DFT results

The etch step (*Si)GeF3 + HCl(g) → *SiH + GeClF3(g) (HCl breaking the last Ge-Si back bond) on H-Si(111) surface with each top Si atom singly terminated (1.15 nm² cell) was studied in transition-state theory on HSE06-D3(BJ)//r²SCAN+rVV10 with a ωB97M-V cluster correction (remark: r2SCAN+rVV10 missed its lab check on barriers; a lower path may exist), where its log10 of the forward rate per vacant site (s⁻¹) from the gas at a reactant partial pressure of 1 Torr and 25 °C equals -32.0, its log10 of the forward rate per vacant site (s⁻¹) from the gas at a reactant partial pressure of 1 Torr and 250 °C equals -17.2, its log10 of the forward rate per vacant site (s⁻¹) from the gas at a reactant partial pressure of 1 Torr and 600 °C equals -9.1, its decadic logarithm of the barrier-crossing rate constant in s⁻¹ from the adsorbed state at 25 °C equals -26.6 and its decadic logarithm of the barrier-crossing rate constant in s⁻¹ from the adsorbed state at 250 °C equals -10.2.

Within RPBE//rev-vdW-DF2, the reaction CHC(CH)N* → CHCCH* + N* on Si-terminated CoSi2(111) (remark: not checked against measurements; the surface itself rearranges) is found to have a reaction energy with each species adsorbed separately of 1.17 eV.